Computed values

[r2SCAN+SOC] HfTaVSi6 (P2), Sc substituting for Ta, 1 in 4: substitutional energy = 0.67 eV
[r2SCAN+D3(BJ)-ATM] Nb4AlC2P (P-6m2, hexagonal), Hg on the Al site (Hg_Al), 1 in 4: substitutional energy = 0.72 eV
[r2SCAN meta-GGA] 2H-tin(IV) sulfide (P-3m1, trigonal), Au on the Sn site (Au_Sn), 1 in 9 (remark: doubtful: it includes the strain energy of another functional's geometry): substitutional energy = 2.30 eV
[HSE06 hybrid DFT] CdIn2O4 (I41/amd), Ti substituting for Cd, 1 in 4 (remark: doubtful: it includes the strain energy of another functional's geometry): substitutional energy = -2.29 eV
[DFT (PBEsol)] InGaS3 (P61, hexagonal), Hf on the In site (Hf_In), 1 in 6: substitutional energy = -1.26 eV
[PET-OMat-S (machine-learned potential)] V2WFe (Fm-3m, cubic), Mn on the vanadium site (Mn_V), 1 in 16: substitutional energy = 0.40 eV
[HSE06 hybrid DFT] Zr3GeN (Cmcm, orthorhombic), C on the N site (C_N), 1 in 6: substitutional energy = 1.72 eV
[r2SCAN meta-GGA] Sr2SnO4 (distrontium stannate) (P42/ncm, tetragonal), Se on the O site (Se_O) (site 1 of 3), 1 in 16: substitutional energy = 5.15 eV
[DFT-LDA] rhombohedral Ba2BiTaO6, Ir on the Ta site (Ir_Ta), 1 in 4 (remark: doubtful: it includes the strain energy of another functional's geometry): substitutional energy = 8.62 eV
[PET-MAD-S 1.6 (machine-learned potential)] La2Pd3Si3 (Pmmn), Pt substituting for Pd (site 1 of 3), 1 in 12: substitutional energy = -0.46 eV
[DFT-LDA] Ti2NbSn (P42/mmc, tetragonal), Zr on the Nb site (Zr_Nb), 1 in 8 (remark: doubtful: it includes the strain energy of another functional's geometry): substitutional energy = -0.17 eV
[r2SCAN meta-GGA] Ir5Sn7 (I4mm), Al substituting for Sn (site 2 of 3), 1 in 21: substitutional energy = -0.65 eV
[DFT (PBEsol)] Ba2AgZn4Al3 (P-4m2, tetragonal), Cd on the Ag site (Cd_Ag), 1 in 4: substitutional energy = -0.04 eV
[r2SCAN+SOC] δ′-Ti2N (I41/amd), Se substituting for N, 1 in 10 (remark: doubtful: it includes the strain energy of another functional's geometry): substitutional energy = 4.94 eV
[DFT-LDA] Zr5Te6 (P-3m1, trigonal), S on the Te site (S_Te) (site 3 of 3), 1 in 18 (remark: doubtful: it includes the strain energy of another functional's geometry): substitutional energy = -1.07 eV
[vdW-DF3-opt1] Sr2CaP2O8 (R-3m), As substituting for P, 1 in 8: substitutional energy = 4.66 eV